{"formula": "cubic BN", "sg": "F4̄3m", "case": "carbon–carbon complex (C_B–C_B), charge +1, spin 1/2, about Cs symmetry, nucleus: B with 4 N at 1.55 to 1.60 Å, 2.56 Å from the atom with the most spin, mean of 2 alike", "xc": "r2SCAN on HSE06 geometries", "nuclear quadrupole coupling constant of ¹¹B [MHz]": 0.52, "local spin population from Voronoi analysis [electrons]": 0.009}